{"formula": "Pmmn RuB2(001)/I-42d CdSnAs2(110)", "xc": "r2SCAN+rVV10 with HSE06 band edges", "remark": "this method failed a lab check: a barrier's change between two metals on one substrate", "n-type Schottky barrier [eV]": -0.10, "p-type Schottky barrier [eV]": 0.29}
{"formula": "Pm-3n V3Sb(111)/Fm-3m HfO2(111)", "xc": "r2SCAN+rVV10 with HSE06 band edges", "remark": "this method failed a lab check: a barrier's change between two metals on one substrate", "n-type Schottky barrier [eV]": 1.32, "p-type Schottky barrier [eV]": 4.11}